Simulation summary

compound, symmetry, system, theory, result
boron nitride, F4̄3m, "B recoil, PKA bonded to 4 N, 184-atom supercell, 0 K, recoil along [1 1 0.17], 28° from the direction to a bonded neighbor, impact parameter 0.3 Å relative to the B atom 2.5 Å ahead", r²SCAN molecular dynamics, max. KE of any other atom (E_PKA = 11.9 eV) 2.7 eV; max. KE of any other atom (E_PKA = 17.2 eV) 3.9 eV; max. KE of any other atom (E_PKA = 20.6 eV) 4.6 eV; max. KE of any other atom (E_PKA = 24.8 eV) 5.5 eV; max. KE of any other atom (E_PKA = 29.7 eV) 6.3 eV; max. KE of any other atom (E_PKA = 35.7 eV) 7.3 eV
hafnium oxide, -, "O recoil, baddeleyite-type P2_1/c (a < b < c, β = 99°), 4-fold coordinated by Hf, 192 atoms, T = 0 K, PKA direction ~3° from a bond line, directed away from the bonded atom, 43° from the direction toward a bonded neighbour, 129° from c, passing 0.9 Å from the O atom 3.7 Å ahead", r²SCAN molecular dynamics, max. KE of any other atom (E_PKA = 32.6 eV) 3.2 eV; max. KE of any other atom (E_PKA = 35.7 eV) 3.6 eV
silica, -, "Si recoil, α-quartz structure, PKA coordinated by 4 O, 180-atom supercell, T = 0 K, recoil direction ~3° from [112̄0] and 56° from the direction to a bonded neighbor, impact parameter 0.3 Å to the Si atom 4.9 Å ahead", r²SCAN molecular dynamics, max. KE of any other atom (E_PKA = 32.6 eV) 2.4 eV; max. KE of any other atom (E_PKA = 35.7 eV) 2.5 eV; max. KE of any other atom (E_PKA = 39.1 eV) 1.2 eV; max. KE of any other atom (E_PKA = 42.8 eV) 1.5 eV